RPBE//r2SCAN+rVV10 gives a full inhibitor layer of butylsilane (bound by SiH3(nBu) → SiC4H11* + ½ H2) on clean (110) surface of tungsten (1.48 nm² supercell, coverage of 4.7 molecules/nm²) (remark: r2SCAN+rVV10 missed its lab check on layers' densities and losses; a denser layer of further products may form) an average reaction energy per molecule of -1.41 eV and a reaction energy of putting back the most weakly held molecule of -0.69 eV.

rev-vdW-DF2//r2SCAN+rVV10 gives a full inhibitor layer of methanethiol (bound by MeSH + OH* → CH3S* + H2O) on amorphous HfO2 with 6.7 OH per nm² (1.19 nm² cell, 3.3 molecules per nm²) (remark: r2SCAN+rVV10 missed its lab check on layers' densities and losses; one patch of a glass that a learned potential made) an average reaction energy per molecule of 0.09 eV and a reaction energy of putting back the most weakly held molecule of 0.27 eV.